DFT results

Formula; System; Functional; Remark; Result
free-standing (100) slab of tetragonal (P42/nmc) Hf0.5Zr0.5O2 with 8 cation layers; indices based on a 3.6 × 3.6 × 5.2 Å unit cell, layered Hf/Zr ordering, bare surfaces; r2SCAN+rVV10; "not checked against measurements; the film left that phase as it relaxed, and what it became depends on the search"; "cation Bader charge averaged over cation layer 1 on both sides (layer 1 = outermost) 2.61 e; cation Bader charge averaged over cation layer 2 on both sides (layer 1 = outermost) 2.64 e; cation Bader charge averaged over cation layer 3 on both sides (layer 1 = outermost) 2.65 e; cation Bader charge averaged over cation layer 4 on both sides (layer 1 = outermost) 2.66 e"
isolated slab with 2 metal-atom layers built from bulk ferroelectric Pca21 HfO2 in the (100) orientation; polar axis along c, in-plane lattice parameters relaxed, areas refer to the as-cut cell, clean surfaces; r2SCAN+rVV10; "not checked against measurements; the film left that phase as it relaxed, and what it became depends on the search"; cation Bader charge averaged over cation layer 1 on both sides (layer 1 = outermost) 2.58 e
isolated slab with 8 metal-atom layers built from bulk ferroelectric Pca21 ZrO2 in the (101) orientation; polar axis along c, 1×2 supercell, 1 O²⁻ transferred from the negative to the positive surface per 74 Å²; r2SCAN+rVV10; not checked against measurements; "mean cation Bader charge QB in cation layer 1 from the positively polarised surface 2.57 e; mean cation Bader charge QB in cation layer 2 from the positively polarised surface 2.66 e; mean cation Bader charge QB in cation layer 3 from the positively polarised surface 2.68 e; mean cation Bader charge QB in cation layer 4 from the positively polarised surface 2.68 e; mean cation Bader charge QB in cation layer 5 from the positively polarised surface 2.68 e; mean cation Bader charge QB in cation layer 6 from the positively polarised surface 2.68 e"
isolated TiO2(001) slab of 6 cation layers cleaved from bulk anatase (I41/amd); 2×2 in-plane cell, 2 excess O bonded as peroxide on each of the two surfaces per 57 Å²; r2SCAN+rVV10; not checked against measurements; "cation Bader charge averaged over cation layer 1 on both sides (layer 1 = outermost) 2.29 e; cation Bader charge averaged over cation layer 2 on both sides (layer 1 = outermost) 2.36 e; cation Bader charge averaged over cation layer 3 on both sides (layer 1 = outermost) 2.36 e"
free-standing SnO2 in the rutile structure (P42/mnm, (101) slab, thickness = 6 cation layers); εxx = εyy = +2%, clean slab; r2SCAN+rVV10; not checked against measurements; "cation Bader charge averaged over cation layer 1 on both sides (layer 1 = outermost) 2.46 e; cation Bader charge averaged over cation layer 2 on both sides (layer 1 = outermost) 2.58 e; cation Bader charge averaged over cation layer 3 on both sides (layer 1 = outermost) 2.59 e"
substrate-free (100) film of beta-Ga2O3 (C2/m) made up of 6 cationic layers; Miller indices based on a 12.2 × 3.0 × 5.8 Å unit cell, relaxed in-plane lattice constants, areas taken before relaxation, unpassivated; r2SCAN+rVV10; not checked against measurements; "cation Bader charge averaged over cation layer 1 on both sides (layer 1 = outermost) 1.93 e; cation Bader charge averaged over cation layer 2 on both sides (layer 1 = outermost) 1.96 e; cation Bader charge averaged over cation layer 3 on both sides (layer 1 = outermost) 1.96 e"
theta-Al2O3 (001) slab model (space group C2/m, 4 cation layers, no substrate); indices in the a, b, c = 11.8, 2.9, 5.6 Å setting, adsorbate-free; r2SCAN+rVV10; "not checked against measurements; it may have no barrier to the lower form; only metastable"; "cation Bader charge averaged over cation layer 1 on both sides (layer 1 = outermost) 2.49 e; cation Bader charge averaged over cation layer 2 on both sides (layer 1 = outermost) 2.50 e"